Q: What does r2SCAN give for an O atom (bonded to 2 Ga and 2 Zn; 3.78 Å from the defect) at an O vacancy (charge 0; the missing O was bonded to 2 Ga and 1 Zn; nearest metals Ga at 1.4 Å, Zn at 1.7 Å, Ga at 1.8 Å, Zn at 3.3 Å and Ga at 3.5 Å) in amorphous oxide of Ga and Zn in the atomic ratio 2:1 (remark: such values missed their lab check; a learned potential made the glass)?
A: The ¹⁷O C_Q is -2.69 MHz and the electric-field-gradient (EFG) asymmetry η is 0.75.

Q: What does PBEsol on HSE06 geometries give for the La_Zr–H_i complex in hafnium zirconate (space group Pc) (polar orthorhombic phase, Hf and Zr in alternate (001) planes, charge -1, spin 1/2, about C1 symmetry, nucleus: O with 2 Hf at 2.13 to 2.19 Å and 2 Zr at 2.14 to 2.18 Å, 2.18 Å from the atom with the most spin) (remark: this charge is never the stable one)?
A: The ¹⁷O A_iso is 0.02 MHz, the axial component of the ¹⁷O hyperfine tensor, (A∥ − A_iso)/2 is -5.60 MHz, the ¹⁷O quadrupole coupling constant is -0.90 MHz and the Voronoi atomic spin population ρ is 0.072 electrons.